## tetragonal MgF₂(100) covered by face-centered cubic Al(111)
r²SCAN+rVV10 with HSE06 band edges results
remark: this method failed a lab check: a barrier's change between two metals on one substrate
Schottky barrier Φ_n: 2.13 eV
Schottky barrier Φ_p: 7.50 eV

## ML PtTe₂/Sb(0001)
r²SCAN+rVV10 with HSE06 band edges results
remark: this method failed a lab check: a barrier's change between two contacts, against spectra
Schottky barrier Φ_n: 0.412 eV
Schottky barrier Φ_p: 0.239 eV